- 3R-AgGaO₂: r²SCAN magnetic moment 0.00 μB per atom
- Y₂Rh₃In (space group R3̄m): r²SCAN root-mean-square Fermi velocity 4.43 10⁵ m/s, plasma frequency along a 3.22 eV, plasma frequency along b 3.22 eV, plasma frequency along c 4.72 eV
- PbDy₂S₄ (space group Pnma): HSE06, of the electrons alone, at long wavelengths birefringence 0.039, refractive index 2.587
- ScVO2(SeO3)2 (space group P21/c), element: Li: the filling of voids (a learned potential's choice of filling) Li atoms taken up per formula unit 1
- Th₅Rh₂ (301̄) surface (space group C2/c): r²SCAN surface energy 1.24 J/m²
- CuMg2GaSe4 (space group I-42m): Boltzmann equation in r²SCAN share of the lattice thermal conductivity that is tunnelling between modes at 300 K by the Boltzmann equation in r2SCAN 2.07 %, ratio of the best direction's lattice thermal conductivity to the worst's at 300 K by the Boltzmann equation in r2SCAN 1.08, lattice thermal conductivity in its worst direction at 300 K by the Boltzmann equation in r2SCAN 5.49 W/(m K), mean width of the phonons, as a share of their frequency, at 300 K by the Boltzmann equation in r2SCAN 1.61 %, mean lattice thermal conductivity in r2SCAN at 300 K 5.77 W/(m K)
- LiTa₃O₈ (space group P2₁/c): r²SCAN theoretical band gap 4.17 eV
- chalcopyrite CuAlS₂: r²SCAN+D3 Debye mean of the sound speeds 3.63 km/s, highest sound speed in any direction 6.77 km/s, lowest sound speed in any direction 2.57 km/s, acoustic impedance of a polycrystal 22.5 MRayl, least lattice thermal conductivity at 300 K by Cahill's model 0.91 W/(m K)
- CaNb2O6 (space group Pbcn): r²SCAN lattice thermal conductivity in its best direction at 300 K by the Boltzmann equation in r2SCAN 5.77 W/(m K)
- ThCuPO (space group P4/nmm): r²SCAN+rVV10 shear modulus 83 GPa, Young's modulus 211 GPa
- K₄SnO₄ (space group P1̄): Boltzmann equation in the hybrid HSE06 share of the lattice thermal conductivity that is tunnelling between modes at 300 K by the Boltzmann equation in HSE06 29.00 %, ratio of the best direction's lattice thermal conductivity to the worst's at 300 K by the Boltzmann equation in HSE06 1.18, lattice thermal conductivity in HSE06 at 300 K in the worst direction 1.20 W/(m K), mean width of the phonons, as a share of their frequency, at 300 K by the Boltzmann equation in HSE06 5.50 %, mean lattice thermal conductivity at 300 K by the Boltzmann equation in HSE06 1.32 W/(m K)
- Sr₂La₂O₅ (space group Cmce): r²SCAN, harmonic top of the phonon spectrum by r2SCAN 553 cm⁻¹, lowest phonon among the waves that double the cell (negative if imaginary) by r2SCAN 44 cm⁻¹, ratio of the lowest phonon gap's upper edge to its lower (1 if there is no gap) by r2SCAN 1, harmonic heat capacity per volume at 298 K by r2SCAN 2.289 MJ/(m³·K)
- chalcopyrite CuAlSe₂: HSE magnetic moment 0.00 μB per atom
- La₂SiP (space group C2/m): r²SCAN shear modulus 28 GPa, Young's modulus 74 GPa
- Al₂SnTe (space group I4̄2d): strained cells' levels (r²SCAN, without spin-orbit coupling) holes' deformation potential 1.4 eV
- TiSn₂O₆ (space group P4₂/mnm): ensemble Monte Carlo (on r²SCAN's valleys corrected by HSE06) fall of the electrons' velocity between the field of its maximum and twice that field 20 %, maximum drift velocity of electrons 1.501 10⁷ cm/s, field at which electrons reach 90% of their maximum velocity 590 kV/cm, electron mobility along the field by Monte Carlo 110 cm²/(V s), field at the electrons' peak velocity 1000 kV/cm, mean energy of electrons at 100 kV/cm 0.050 eV